* ordered In0.25Ga0.75Sb in #25, neutral gallium-on-antimony antisite (next to 4 Ga), 32-atom cell, from the pure elements: PBEsol+D3 (remark: doubtful: it includes the strain energy of another functional's geometry) formation energy 1.24 eV
* barium zincate(100) surface in #33, 12.6 Å film: HSE12 conduction band minimum below the vacuum level 0.68 eV
* Sr4PbS5(100) surface in #139, 8.4 Å film: HISS calculated band gap 2.90 eV
* CaPtGe(10-10) surface in #189, 18.2 Å film: r2SCAN work function φ 2.82 eV
* Zr3VTe8 in R-3m: r2SCAN N(E) within ~0.4 eV of EF 0.386 states/eV per atom
* TiMn2O6(10-10) surface in #162, 8.3 Å film: PBEsol (remark: not the ground state) total magnetic moment per atom 0.67 Bohr magnetons per atom
* Y4CuIn in #11: HSEsol N(E) within ~0.4 eV of EF 0.625 states/eV per atom
* Ru4Pt in #194: WC N(E) within ~0.4 eV of EF 0.947 states/eV per atom
* NiCu3(100) surface in #139, 7.1 Å film: HISS (remark: doubtful: it includes the strain energy of another functional's geometry) surface energy 1.63 J/m2
* TaNbRu6 in I4/mmm, Hf substituting for Ta, 1 in 4: r2SCAN+SOC N(E) within ~0.4 eV of EF 1.102 states/eV per atom
* CsRb2ScF6 in #225: r2SCAN (remark: doubtful: the cell and its end members may not have kept one structure) ΔE_mix vs. Fm-3m Cs3ScF6 and Fm-3m Rb3ScF6 52.89 meV atom⁻¹
* ordered Mo0.75W0.25Pt in #42: RPA@r2SCAN ΔE_mix vs. Pmma MoPt and Pmma WPt 4.114 meV atom⁻¹
* YAuSi in P63mc, neutral Au vacancy, 24-atom cell, from the pure elements: MS0 formation energy 2.26 eV
* FeGe5N6O3 in #1, middle pair: PBE0 (remark: doubtful: it includes the strain energy of another functional's geometry) pair interaction energy (negative = attractive) -0.170 eV
* ordered In0.8Ga0.2P0.6As0.4(100) surface in #44, 6.2 Å film: r2SCAN conduction band minimum below the vacuum level 4.51 eV
* rubidium copper trichloride in #139: PBEsol calculated band gap 0.00 eV
* MgZr2In5 in Pbam: HSE06 N(E) within ~0.4 eV of EF 0.341 states/eV per atom
* ordered Mg0.5Cd0.25Zn0.25Te in #121, antimony substituting for cadmium, 1 in 4: B3PW91 (remark: doubtful) total magnetic moment per cell 1 μB
* CsF2 in I4/mmm, neutral F vacancy (5-fold site), 30-atom cell: PBEsol total magnetic moment per cell 1 μB, largest on-site spin moment 0.508 μB
* ScHfPd6 in #123, copper substituting for palladium (next to 8 Pd and 4 Sc), 1 in 24: r2SCAN+rVV10 (remark: doubtful) energy of substitution 0.61 eV
* TiZn(101) surface in #123, 18.0 Å film: PBEsol N(E) within ~0.2 eV of EF 1.197 states/eV per atom
* Cs2LiMnH6 in #164, oxygen substituting for hydrogen, 16.7% O: PBEsol total magnetic moment per cell 3 μB, largest on-site spin moment 2.636 μB
* La3YO6 in #187, neutral missing oxygen atom, 30-atom cell, from the pure elements: HSE06 (remark: doubtful: it includes the strain energy of another functional's geometry) formation energy 6.12 eV
* FePd5 in Cmmm, (010) surface, 11.4 Å film: HSE06 calculated band gap 0.00 eV
* Mn2RuZnN in #123, neutral missing ruthenium atom, 40-atom cell: r2SCAN N(E) within ~0.4 eV of EF 0.489 states/eV per atom, total magnetic moment per cell 0.000 μB, largest on-site spin moment 3.227 μB
* La2AlSi in #26, germanium substituting for silicon, 1 in 8: HSEsol N(E) within ~0.4 eV of EF 0.709 states/eV per atom
* MnFe5Co2 in I4/mmm, neutral Mn vacancy, 32-atom cell, from the pure elements: r2SCAN formation energy 0.90 eV
* Sc5SbTe4(001) surface in #87, 8.7 Å film: PBEsol N(E) within ~0.2 eV of EF 0.649 states/eV per atom
* ordered Ba0.5Sr0.5Au2 in #191, neutral missing strontium atom, 24-atom cell: r2SCAN N(E) within ~0.4 eV of EF 0.258 states/eV per atom
* Mg5In4Al in P4/mmm, (110) surface, 8.9 Å film: HSE06 (remark: doubtful: it includes the strain energy of another functional's geometry) surface energy 0.65 J/m2
* Pb5SSe2Te2 in I4mm: GAM harmonic mean of the directional hole effective masses 0.298 m₀
* IrCoZn6 in Pmm2, Ga substituting for Zn (site 1 of 4), 1 in 24: r2SCAN N(E) within ~0.4 eV of EF 0.415 states/eV per atom